At the r²SCAN level, LiCaNpO5 [C2/c] shows a splitting between the lowest and second-lowest conduction bands of 0.00 eV, a mh* of 2.5 m0, a hole DOS effective mass of 2.6 m0, an effective density of states in the valence band at 300 K of 1e+20 cm⁻³ and a valence-band separation Ev1 − Ev2 of 0.20 eV. According to r²SCAN, K3PaF8 [I4/mmm, No. 139] has a splitting between the lowest and second-lowest conduction bands of 0.00 eV, a mh* of 13 m0, a hole DOS effective mass of 12 m0, an effective density of states in the valence band at 300 K of 1.1e+21 cm⁻³ and a valence-band separation Ev1 − Ev2 of 0.00 eV. According to r²SCAN, Li2YNpO6 [R-3, No. 148] has a splitting between the lowest and second-lowest conduction bands of 0.81 eV, a mh* of 3.7 m0, a hole DOS effective mass of 19 m0, an effective density of states in the valence band at 300 K of 2e+21 cm⁻³ and a valence-band separation Ev1 − Ev2 of 0.01 eV. According to r²SCAN, K3NbF8 [P63mc] has a splitting between the lowest and second-lowest conduction bands of 0.00 eV, a mh* of 4.9 m0, a hole DOS effective mass of 11 m0, an effective density of states in the valence band at 300 K of 9.5e+20 cm⁻³ and a valence-band separation Ev1 − Ev2 of 0.42 eV. According to r²SCAN, K2GaNpO6 [Fm-3m, No. 225] has a splitting between the lowest and second-lowest conduction bands of 0.83 eV, a mh* of 6.7 m0, a hole DOS effective mass of 26 m0, an effective density of states in the valence band at 300 K of 3.4e+21 cm⁻³ and a valence-band separation Ev1 − Ev2 of 0.00 eV. According to r²SCAN, Rb3PaF8 [I4/mmm, No. 139] has a splitting between the lowest and second-lowest conduction bands of 0.00 eV, a mh* of 33 m0, a hole DOS effective mass of 26 m0, an effective density of states in the valence band at 300 K of 3.4e+21 cm⁻³ and a valence-band separation Ev1 − Ev2 of 0.00 eV. At the r²SCAN level, rhombohedral BaCeO3 [R-3c] shows a splitting between the lowest and second-lowest conduction bands of 0.00 eV, a mh* of 1.7 m0, a hole DOS effective mass of 3.0 m0, an effective density of states in the valence band at 300 K of 1.3e+20 cm⁻³ and a valence-band separation Ev1 − Ev2 of 0.00 eV. At the r²SCAN level, LiCa2NpO6 [R3, No. 146] shows a splitting between the lowest and second-lowest conduction bands of 0.99 eV, a mh* of 3.9 m0, a hole DOS effective mass of 12 m0, an effective density of states in the valence band at 300 K of 1e+21 cm⁻³ and a valence-band separation Ev1 − Ev2 of 0.02 eV. At the r²SCAN level, K4UO2(CO3)3 [C2/c, No. 15] shows a splitting between the lowest and second-lowest conduction bands of 0.00 eV, a hole DOS effective mass of 20 m0, an effective density of states in the valence band at 300 K of 2.2e+21 cm⁻³ and a valence-band separation Ev1 − Ev2 of 0.00 eV. At the r²SCAN level, NaBa2NpO6 [Fm-3m] shows a splitting between the lowest and second-lowest conduction bands of 1.04 eV, a mh* of 6.9 m0, a hole DOS effective mass of 27 m0, an effective density of states in the valence band at 300 K of 3.6e+21 cm⁻³ and a valence-band separation Ev1 − Ev2 of 0.00 eV. According to r²SCAN, SrCeGe2O7 [C2] has a splitting between the lowest and second-lowest conduction bands of 0.15 eV, a mh* of 6.5 m0, a hole DOS effective mass of 9.6 m0, an effective density of states in the valence band at 300 K of 7.5e+20 cm⁻³ and a valence-band separation Ev1 − Ev2 of 0.03 eV. At the r²SCAN level, Ba2CeSnO6 [Fm-3m, No. 225] shows a splitting between the lowest and second-lowest conduction bands of 0.30 eV, a mh* of 2.8 m0, a hole DOS effective mass of 11 m0, an effective density of states in the valence band at 300 K of 8.9e+20 cm⁻³ and a valence-band separation Ev1 − Ev2 of 0.00 eV. At the r²SCAN level, ZnTiF6 [Fm-3m, No. 225] shows a splitting between the lowest and second-lowest conduction bands of 0.00 eV, a mh* of 1.5 m0, a hole DOS effective mass of 13 m0, an effective density of states in the valence band at 300 K of 1.2e+21 cm⁻³ and a valence-band separation Ev1 − Ev2 of 0.00 eV. At the r²SCAN level, KTl2CeOF5 [I4mm, No. 107] shows a splitting between the lowest and second-lowest conduction bands of 0.09 eV, a mh* of 6.3 m0, a hole DOS effective mass of 9.4 m0, an effective density of states in the valence band at 300 K of 7.2e+20 cm⁻³ and a valence-band separation Ev1 − Ev2 of 0.29 eV. According to r²SCAN+rVV10, KLi2LaCl6 [R3, No. 146] has a splitting between the lowest and second-lowest conduction bands of 0.04 eV, a mh* of 5.8 m0, a hole DOS effective mass of 9.1 m0, an effective density of states in the valence band at 300 K of 6.9e+20 cm⁻³ and a valence-band separation Ev1 − Ev2 of 0.00 eV. According to r²SCAN, K2TlNpO6 [Fm-3m] has a splitting between the lowest and second-lowest conduction bands of 0.70 eV, a mh* of 1.8 m0, a hole DOS effective mass of 11 m0, an effective density of states in the valence band at 300 K of 9.6e+20 cm⁻³ and a valence-band separation Ev1 − Ev2 of 0.00 eV.